r2SCAN+DMFT at 600 K with a fixed double counting, paramagnetic, with an assumed rate for phonons predicts that L10 iron palladium (space group P4/mmm, no. 123) has a DMFT Seebeck coefficient at 600 K of -10 uV/K.
r2SCAN+DMFT at 600 K with a fixed double counting, paramagnetic, with an assumed rate for phonons gives TiFeNi₆ intermetallic (space group Fm3̄m, no. 225) (double counting: fixed, bands: r2scan, kelvin: 600) (remark: sensitive to the assumed scattering) a DMFT Seebeck coefficient at 600 K of 30.8 uV/K.
r2SCAN+DMFT at 600 K with a fixed double counting, paramagnetic, with an assumed rate for phonons gives scandium iron carbide (ScFeC₂) (space group P4/nmm, no. 129) (remark: with mostly assumed scattering) a DMFT Seebeck coefficient at 600 K of 20.2 uV/K.
r2SCAN+DMFT at 600 K with a fixed double counting, paramagnetic, with an assumed rate for phonons gives lutetium cobalt boride (Lu₃Co₁₁B₄) (space group P6/mmm, no. 191) a DMFT Seebeck coefficient at 600 K of -24.4 uV/K.